First-principles data

clean NiAl(110) surface, surface Ni atom (bonded to 6 Al and 4 Ni, and to Cl of the adsorbate; 0.2 Å below the adsorbate-free surface's top heavy atom; one of 2 alike) beside reacted SOCl2 (split into OS (on Al and Ni) and 2 × Cl (on Al and Ni)), coverage 1.08 per nm² by r2SCAN ΔSCF on r2SCAN+rVV10 geometries (remark: its lab check passed, but had no case like this; other products may be lower) -> binding energy E_b of the nickel 2p3/2 level with respect to the Fermi energy after calibration to one experimental line 852.51 eV, XPS chemical shift of Ni 2p3/2 from the substrate component -0.36 eV, ΔBE_initial(Ni 2p3/2) vs. substrate peak -0.40 eV, final-state (screening) contribution to the Ni 2p3/2 binding energy shift from the substrate line 0.04 eV
interstitial O in a stack of monoclinic HfO2(010) sandwiched between Pt(111) electrodes, 1.9 Å from the electrode's outer plane at interface 2, 9.4×10¹³ per cm² by LAK (remark: one site in one model; run without spin; not checked against measurements) -> ΔE_f at the gate-electrode Fermi level, O2 molecules as reference -2.49 eV
dried amorphous SiO2 substrate with exposed, strained silicon sites and 1.4 × 10¹⁴ free OH groups per cm², O atom (bonded to H and C) of intact adsorbed HCOOH, coverage 0.69 per nm² by r2SCAN+rVV10 (remark: one small patch, and a learned potential made the glass; the surface is metastable, as it has a lower form; at best metastable, as a reacted form is lower) -> bonded O–H distance 0.97 angstrom, bonded O–C distance 1.30 angstrom, vertical position with respect to the top non-H surface atom prior to adsorption 1.9 angstrom
ZnO (P63mc) with Zr on 6.25% of the Zn sites (2.6×10²¹ cm⁻³), periodic array of neutral dopants, at the undoped r2SCAN lattice, no spin-orbit coupling by LAK on r2SCAN geometries (remark: the same calculation in HSE06 missed its lab check) -> calculated electron-induced band gap change in the pristine host (jellium model, equal carrier density) -0.065 eV, optical band gap widening (undoped host, same electron concentration, jellium background) 2.681 eV, m*_opt (undoped host + jellium, same electron concentration) 0.695 m0, unscreened plasma energy ħω_p of the undoped host at the same electron density in jellium 3.24 eV
aqueous oxidation of the Si-Si bond of Si(OSiH3)3-SiH3 (a cluster model of silicon under its native oxide) by HO2⁻, 3 further explicit waters, etchant at 1 mol/L, multistep oxidation by r2SCAN-D4/SMD//B3LYP-D4 (remark: this method missed its lab check) -> free energy of the pre-reaction complex with respect to the isolated reactants at 25 °C 26.0 kJ mol⁻¹, Gibbs free energy change for forming the intermediate adduct from the separated reactants at 25 °C -4.8 kJ mol⁻¹, Gibbs free energy change from the separate reactants to transition state 2 (Si–O bond formation, Si–Si and O–O bond rupture, H transfer) at 25 °C -10.0 kJ mol⁻¹, G_rel of the product complex (25 °C, reference: infinitely separated reactants) -545.2 kJ mol⁻¹
gas-phase dissociation BCl2(OiPr) → BCl2 + OiPr by PBE0-D3(BJ)//ωB97X-D3(BJ) (remark: not checked against measurements) -> dissociation energy at 0 K 5.68 eV
adsorbate-free Rh(111), surface Rh atom (bonded to 9 Rh, and to N of the adsorbate; 0.3 Å above the adsorbate-free surface's top heavy atom; one of 3 alike) beside intact adsorbed ZrCp(NMe2)3, coverage 1.01 per nm² by r2SCAN on r2SCAN+rVV10 geometries -> atoms-in-molecules (AIM) charge on Rh in the ground state 0.00 e, Bader charge of Rh with the core hole (hole charge included) -0.09 e
TaCl5/Cu2O(111), clean surface, coverage 0.81 per nm², intact by ωB97M-V//r2SCAN+rVV10 (remark: not checked against measurements; distant slab atoms move, so it may depend on the cell's size; the surface is metastable, as it has a lower form) -> binding energy to the surface (negative if bound) -3.67 eV